DFT results

Task: estimate the G0W0 with spin-orbit coupling result for Al3 In1 Sb4 in P-43m.
Answer: calculated band-gap energy 1.46 eV

Task: estimate the HSE06 result for Ag1 Te2 Y1 in R3m.
Answer: net magnetization 0.00 μ_B/atom

Task: estimate the r2SCAN+rVV10 result for Ge1 N2 Si1 in P3m1.
Answer: compression modulus 88 GPa

Q: What does r2SCANh give for Bi3 Nb2 O11 Sr1 Te1 Y1 in P21?
A: The calculated min. direct gap is 2.23 eV, the D_calc is 7.29 g cm⁻³ and the energy relative to competing phases is 38 meV per atom.

Task: estimate the PBE0 result for La1 O6 Ta1 Zr1 in P312.
Answer: static dielectric constant 24.9

Task: estimate the r2SCAN result for Tl8Cd3Zn9Te16 in P1.
Answer: average volume per atom 30.4 A^3/atom

Q: What does r2SCAN give for Ag2 Si1 Te4 Zn1 in I-4?
A: The formation energy is -0.23 eV/atom.

Q: What does Boltzmann equation in PET-MAD, on a structure that the potential relaxed and DFT didn't give for CaBiTe4 in P-3m1 (temperature: 300)?
A: The wave-like tunneling fraction of κL at 300 K from the Boltzmann transport equation with a machine learning potential is 10.18 %, the Γ_4ph/Γ_total of heat-carrying modes (300 K, BTE, ML potential) is 11.5 %, the phonon mean free path at 50% cumulative lattice thermal conductivity at 300 K (BTE, machine-learning potential) is 15.4 nm, the a-axis lattice thermal conductivity at 300 K (BTE, machine-learned potential) is 1.84 W/(m K), the MLIP-BTE κl ∥ b at 300 K is 1.84 W/(m K) and the MLIP-based BTE lattice thermal conductivity along c at 300 K is 0.35 W/(m K).

Q: What does r2SCAN give for Ca2 Cr1 O12 Re2 in C2/c?
A: The calculated min. direct gap is 3.06 eV.

Task: estimate the r2SCAN result for the (10-11) surface of Hf1 N4 Zr3 in P3m1.
Answer: surface energy γ 2.15 J m-2

Task: estimate the HSE06 result for F3 H4 N1 Zn1 in P-4m2.
Answer: calculated min. direct gap 7.74 eV

Q: What does r2SCAN give for Hf2Nb9Tc in C2/m?
A: The average volume per atom is 18.2 A^3/atom.

Task: estimate the HSE06 with spin-orbit coupling where it matters, averaged at 300 K, over all directions result for cadmium perrhenate in P-3m1 (carriers: holes).
Answer: average effective mass of holes with the HSE06 hybrid functional 4.10 m₀

Task: estimate the r2SCAN result for H1 Rh2 in R-3m.
Answer: average volume per atom 10.0 A^3/atom

Q: What does r2SCAN+rVV10 give for Cd1 Mg6 Nb2 in P4/nmm (spin polarization neglected)?
A: The formation energy is 0.04 eV/atom.

Task: estimate the r2SCAN result for Ba1 Cs2 F6 Pb1 in P21/c.
Answer: D_calc 5.13 g cm⁻³, energy relative to competing phases 35 meV per atom and atomisation energy per atom 4.30 eV/atom

Task: estimate the Boltzmann equation in PET-MAD, on a structure that the potential relaxed and DFT didn't result for Ba9 Cu6 Pb3 S32 Sb2 Sn6 in R3 (temperature: 300).
Answer: wave-like tunneling fraction of κL at 300 K from the Boltzmann transport equation with a machine learning potential 41.57 %, Γ_4ph/Γ_total of heat-carrying modes (300 K, BTE, ML potential) 6.6 %, phonon mean free path at 50% cumulative lattice thermal conductivity at 300 K (BTE, machine-learning potential) 40.1 nm, a-axis lattice thermal conductivity at 300 K (BTE, machine-learned potential) 0.45 W/(m K), MLIP-BTE κl ∥ b at 300 K 0.45 W/(m K) and MLIP-based BTE lattice thermal conductivity along c at 300 K 0.47 W/(m K)

Task: estimate the r2SCAN+U result for Co1 Mg19 O20 in P4/mmm.
Answer: compression modulus 168 GPa

Q: What does QSGW with the vertex give for Ag2 Nb1 O6 Ta1 in R3?
A: The quasiparticle band gap from QSGW including vertex corrections is 4.19 eV and the minimum vertical gap Eg,dir at the vertex-corrected QSGW level is 4.19 eV.

Q: What does r2SCAN give for rhombohedral potassium iodate?
A: The net magnetization is 0.00 μ_B/atom.

Task: estimate the HSE06 result for Ge4 Se1 Te3 in R3m.
Answer: calculated min. direct gap 0.47 eV

Task: estimate the HSE06 result for Ba5 F1 H12 K1 O1 Ru2 in P4/m.
Answer: calculated band-gap energy 3.46 eV

Q: What does r2SCAN give for O3 Pt1 Sr1 in Cmcm?
A: The formation energy is -1.72 eV/atom.

Task: estimate the HSE06 result for B2 Cu2 K1 La1 S6 in P1 (remark: without LO-TO splitting).
Answer: top zone-centre optical mode 868 cm^-1